[r2SCAN+rVV10 with HSE06 band edges] Cmcm YGe3(001) on Fm-3m NaBr(100) (remark: this method failed a lab check: a barrier's change between two metals on one substrate): E_c − E_F at the interface = 2.00 eV, E_F − E_v at the interface = 3.33 eV
[r2SCAN+rVV10 with HSE06 band edges] cubic FeCo(110)/cubic C(110) (remark: this method failed a lab check: a barrier's change between two metals on one substrate): E_c − E_F at the interface = 4.03 eV, E_F − E_v at the interface = 1.27 eV
[r2SCAN+rVV10 with HSE06 band edges] body-centered tetragonal In(101)/cubic AgCl(100) (remark: this method failed a lab check: a barrier's change between two metals on one substrate): E_c − E_F at the interface = 0.960 eV, E_F − E_v at the interface = 1.40 eV
[r2SCAN+rVV10 with HSE06 band edges] single-layer PbI2 on a TaS2 electrode (remark: this method failed a lab check: a barrier's change between two contacts, against spectra): E_c − E_F at the interface = 1.78 eV, E_F − E_v at the interface = 0.807 eV
[r2SCAN+rVV10 with HSE06 band edges] P63/mmc Ti(0001) on P63/mmc LiNbO2(0001) (remark: this method failed a lab check: a barrier's change between two metals on one substrate): E_c − E_F at the interface = 2.21 eV, E_F − E_v at the interface = 0.145 eV
[r2SCAN+rVV10 with HSE06 band edges] hexagonal Co(0001)/trigonal MgI2(0001) (remark: this method failed a lab check: a barrier's change between two metals on one substrate): E_c − E_F at the interface = 0.933 eV, E_F − E_v at the interface = 3.21 eV
[r2SCAN with HSE06 band edges] Y3Si5 on InP(110) (remark: this method failed a lab check: a barrier's change between two contacts on one III–V crystal; this method failed a lab check: a barrier's change between two nitrides or other such compounds on Si or Ge): E_c − E_F at the interface = -0.0743 eV, E_F − E_v at the interface = 1.41 eV
[r2SCAN+rVV10 with HSE06 band edges] single-layer SnSe on a Mg(10-10) electrode (remark: this method failed a lab check: a barrier's change between two contacts, against spectra): E_c − E_F at the interface = 0.386 eV, E_F − E_v at the interface = 1.16 eV
[r2SCAN+rVV10 with HSE06 band edges] hexagonal Zn(0001)/cubic CaO(100) (remark: this method failed a lab check: a barrier's change between two metals on one substrate): E_c − E_F at the interface = 2.68 eV, E_F − E_v at the interface = 2.63 eV
[r2SCAN+rVV10 with HSE06 band edges] Ir(111)/Zr-terminated CaZrO3(010) stack: E_c − E_F at the interface = 2.84 eV
[r2SCAN+rVV10 with HSE06 band edges] Cmcm YSi(010) on P42/mnm ZnF2(110), fit 3 (remark: this method failed a lab check: a barrier's change between two metals on one substrate): E_c − E_F at the interface = 0.374 eV, E_F − E_v at the interface = 5.78 eV
[r2SCAN+rVV10 with HSE06 band edges] hexagonal Tm(0001)/cubic Y2O3(110) (remark: this method failed a lab check: a barrier's change between two metals on one substrate; 4f levels left out): E_c − E_F at the interface = 0.825 eV, E_F − E_v at the interface = 4.85 eV
[r2SCAN+rVV10 with HSE06 band edges] fcc Pd(111)/trirutile MgSb2O6(001) (remark: this method failed a lab check: a barrier's change between two metals on one substrate): E_c − E_F at the interface = 1.11 eV, E_F − E_v at the interface = 2.16 eV
[r2SCAN with HSE06 band edges] Ni/SiGe(110): E_c − E_F at the interface = 0.636 eV, E_F − E_v at the interface = 0.398 eV
[r2SCAN+rVV10 with HSE06 band edges] Fm-3m NbN(100) on F-43m ZnSe(110) (remark: this method failed a lab check: a barrier's change between two metals on one substrate): E_c − E_F at the interface = 0.674 eV, E_F − E_v at the interface = 1.67 eV
[r2SCAN+rVV10 with HSE06 band edges] Rh(111)/MgAl2O4(001) stack: E_c − E_F at the interface = 3.49 eV